First-principles data

S2 Sn1 Sr1 (#14) / r2SCAN+rVV10 / density 4.32 g/cm³ / energy above competing phases -7 meV/atom / cohesive energy 4.40 eV/atom
CsPdF3 (I4/mcm) / r2SCAN / density 5.49 g/cm³ / energy above competing phases 60 meV/atom / cohesive energy 3.57 eV/atom
Be1 Li2 Se4 Sn1 (#7) / r2SCAN+rVV10 / density 4.17 g/cm³ / energy above competing phases -5 meV/atom / cohesive energy 3.63 eV/atom
Cr2 Ge2 Mn2 N1 (#119) / r2SCAN+rVV10 / density 6.30 g/cm³ / energy above competing phases 97 meV/atom / cohesive energy 4.18 eV/atom / states at Fermi level 0.37 per eV per atom
K1 Li1 Mg1 Te2 (#156) / r2SCAN / density 3.42 g/cm³ / energy above competing phases -17 meV/atom / cohesive energy 2.95 eV/atom
F1 Ir1 O1 (#31) / r2SCAN / density 10.93 g/cm³ / energy above competing phases 230 meV/atom / cohesive energy 4.54 eV/atom
Co6 Fe3 Pr2 Si9 (#139) / r2SCAN / density 6.80 g/cm³ / energy above competing phases 27 meV/atom / states at Fermi level 0.43 per eV per atom
Ag1 As1 S2 (#9) / PBE / density 4.70 g/cm³ / energy above competing phases 32 meV/atom / cohesive energy 3.00 eV/atom [lab value: Ag1 As1 S2 (smithite, C2/c): density 4.88 g/cm³ (directly measured on mineral)]